hexagonal carborundum (SiC) (space group P6$_{3}$mc, #186), substitutional Ti on the Si site at the (4,1) stacking fault on the (0001) plane, polytype 4H, Zhdanov sequence running towards the Si face, q = 0, referenced to its cubic (k) site in the bulk by HSE06 on r2SCAN geometries (VASP) (remark: not checked against measurements) => site energy (0.3 Å from the fault's middle towards the cation face, in cubic stacking) 0.085 eV, site energy (2.2 Å from the fault's middle towards the anion face, in cubic stacking) 0.094 eV, site energy (4.7 Å from the fault's middle towards the anion face, in cubic stacking) 0.006 eV
cubic germanium (Ge) (space group Fd-3m, #227), antimony at a substitutional germanium site at the extrinsic stacking fault on the (111) plane, +1 charge state, referenced to the corresponding site in the bulk by r2SCAN (VASP) (remark: not checked against measurements) => site energy (1.2 Å from the fault's middle, in cubic stacking) -0.024 eV, site energy (2.0 Å from the fault's middle, in hexagonal stacking) -0.054 eV, site energy (4.5 Å from the fault's middle, in hexagonal stacking) -0.050 eV, site energy (5.3 Å from the fault's middle, in cubic stacking) -0.023 eV, site energy (8.6 Å from the fault's middle, in cubic stacking) -0.001 eV